PBE+D3(BJ) predicts that In4TeSeS2 (Cm) has a hole mass (harmonic mean over directions) of 0.190 m_e. DFT (PBEsol) gives a neutral missing N atom in AlBNAs (#1) (36-atom cell, from the pure elements) (remark: doubtful: a reported test of magnetic order or of stability may not show what is said of it) a defect formation energy of 3.94 eV. optB88-vdW predicts that hexagonal Laves phase TaCr2 has a theoretical band gap of 0.00 eV. MACE-MPA-0 (machine-learned potential) predicts that a neutral native Cu interstitial in Zr5CuSn3 (#193) (36-atom cell, from the pure elements) has a defect formation energy of 2.33 eV.